Sc5BiSe4 (Immm, #71) | r²SCAN | magnetic moment 0.00 Bohr magnetons per atom
InAgK2P2 (Ibam, #72) | r2SCAN+rVV10 | magnetic moment 0.00 Bohr magnetons per atom
WTi2B2C2 (P-6m2, #187) | r²SCAN | magnetic moment 0.00 Bohr magnetons per atom
Ag3Pt (Pm-3m, #221) | r²SCAN | magnetic moment 0.00 Bohr magnetons per atom
Bi2Al4InSb3 (R3m, #160) | r2SCAN+rVV10 | magnetic moment 0.00 Bohr magnetons per atom
MoNb7C8 (Fm-3m, #225) | r²SCAN | magnetic moment 0.00 Bohr magnetons per atom
NbHf5Ba5KO18 (Pmmm, #47) | r²SCAN | magnetic moment 0.00 Bohr magnetons per atom
Si16C17 (P31m, #157) | r²SCAN | magnetic moment 0.00 Bohr magnetons per atom